First-principles data

formula & symmetry & method & remark & energy of mixing from BaV2O6 and PbV2O6 in the C222 structure [meV/atom] \\
\hline
Ba2PbV6O18 & C222 & PBEsol & doubtful: the cell and its end members may not have kept one structure & 4.978 \\